Calculated properties

* Pnma SrRuO3(010)/P4mm BaTiO3(100): r2SCAN+rVV10 (remark: this method failed a lab check: work of separation) work of separation 2.92 J/m2